Computed values

- one CO molecule on a free-standing h-BN sheet one atomic layer thick with a hole made by removing 16 atoms in four pyrene-fused rings, its 10 edge atoms each bearing a single H, in its physisorption well on the upper side, the relaxed defect's two sides differing and one being called the upper: HSE06-D3(BJ) on r2SCAN+rVV10 geometries calculated Γ-point energy gap E_g in a supercell with 122 sheet atoms 4.77 eV
- one F atom on suspended monolayer h-BN with a tetravacancy from removing one N and its three nearest neighbours, its 6 edge atoms each passivated by one H, atom at the site where it lands: HSE06-D3(BJ) on r2SCAN+rVV10 geometries calculated Γ-point energy gap E_g in a supercell with 74 sheet atoms 0.92 eV